Simulation summary

Al8SbAs7 in F-43m, F on Sb's site, an ordered alloy | DD-RSH-CAM | minimum F–Al interatomic distance in charge state +2 1.89 Å | Δr(F) from the lattice site, q = +2 0.91 Å | minimum F–Al interatomic distance in charge state 0 1.85 Å | Δr(F) from the lattice site, q = 0 1.28 Å